First-principles data

Crystal	Symmetry	System	Theory	Sulfur adsorption energy calculated with the HSE06 hybrid functional [eV]
Cu₂ZnIn₂S₅	Cm, no. 8	(010)-oriented surface, slab: large	the study of adsorption in HSE06 (starting from r2SCAN's structures)	0.49
L12 Cu₃Al	-	(111)-oriented surface	the study of adsorption in HSE06 (starting from r2SCAN's structures)	-1.15
ZrNi4In	F-43m	(100) surface	the study of adsorption in HSE06 (starting from r2SCAN's structures)	-2.34
CaCd2Te3	Cc	(010) surface	the study of adsorption in HSE06 (starting from r2SCAN+rVV10's structures)	0.19